First-principles data

At the optB88-vdW//r²SCAN+rVV10 level, the reaction HfCp2Me2 → HfC11H13* + CH3* (HfCp2Me2 = bis(cyclopentadienyl)dimethylhafnium) at a full inhibitor layer of acetylacetone (enol) (bound by Hacac → C5H7O2* + ½ H2; 2.7 per nm²), less one molecule per cell, on bare Cu(111) (1.48 nm² cell) (remark: not checked against measurements; a lower path may exist; from a constrained structure, not a true saddle; the inhibitors move aside, over an unknown barrier) shows a ΔE‡ relative to the separated reactants of -0.01 eV, an activation energy E_a referenced to the adsorbed state of 1.13 eV and a transition-state energy difference between the inhibited and uninhibited surfaces (inhibited − uninhibited, each at its best site) of 0.03 eV.

According to r²SCAN+rVV10, the reaction Mo(NMe2)4 → Mo(NMe2)3* + NMe2* (Mo(NMe2)4 = tetrakis(dimethylamido)molybdenum) at a full inhibitor layer of aniline (bound by aniline → C6H6N* + ½ H2; 2.7 per nm²), less one molecule per cell, on clean tungsten (110) surface (supercell area of 1.48 nm²) (remark: not checked against measurements; a higher saddle may lie on the way) has a ΔE‡ relative to the separated reactants of 0.10 eV and a transition-state energy difference between the inhibited and uninhibited surfaces (inhibited − uninhibited, each at its best site) of 4.91 eV.

At the r²SCAN+rVV10 level, the reaction MoOCl4 → MoOCl3* + Cl* on hydroxylated monoclinic HfO2(-111) surface with 2.3 terminal and 2.3 bridging OH groups per nm² (supercell area of 1.31 nm²) (remark: this method missed its lab check on barriers; a higher saddle may lie on the way; a lower path may exist; other bonds change too) shows a ΔE‡ relative to the separated reactants of -2.05 eV.

At the optB88-vdW//r²SCAN+rVV10 level, the reaction Ru(EtCp)2 → C14H17Ru* + H* (by C-H scission; Ru(EtCp)2 = bis(ethylcyclopentadienyl)ruthenium) at a full inhibitor layer of benzoic acid (bound by PhCOOH → C7H5O2* + ½ H2; 1.9 per nm²), less one molecule per cell, on clean ruthenium (0001) surface (supercell area of 1.57 nm²) (remark: not checked against measurements; an unconfirmed saddle; the inhibitors move aside, over an unknown barrier) shows a ΔE‡ relative to the separated reactants of -1.07 eV, an activation energy E_a referenced to the adsorbed state of 1.10 eV and a transition-state energy difference between the inhibited and uninhibited surfaces (inhibited − uninhibited, each at its best site) of 0.61 eV.

According to r²SCAN+rVV10, the reaction Y(MeCp)3 → C18H20Y* + H* (by C-H scission, on the surface's metal atoms; Y(MeCp)3 = tris(methylcyclopentadienyl)yttrium) at a full inhibitor layer of butanethiol (bound by BuSH → C4H9S* + ½ H2; 5.6 per nm²) on clean TiN(100) (supercell area of 1.78 nm²) (remark: not checked against measurements; from a constrained structure, not a true saddle; the inhibitors move aside, over an unknown barrier; the reference layer relaxed to a lower form) has a ΔE‡ relative to the separated reactants of 4.97 eV and a transition-state energy difference between the inhibited and uninhibited surfaces (inhibited − uninhibited, each at its best site) of 5.04 eV.